Simulation summary

When Mg5SeS4 [I4/mmm, tetragonal] is calculated with HSE06, the calculated E_g^dir is 3.68 eV.
When Ac3CoO6 [Cmc21, orthorhombic] is calculated with HSE06, the calculated E_g^dir is 3.26 eV.
We ran HSE06 on Sc2Se2S [C2/m, monoclinic] and found that its calculated E_g^dir is 2.33 eV.
We ran HSE06 on Li3Al(BO3)2 [P-1, triclinic] and found that its calculated E_g^dir is 7.12 eV.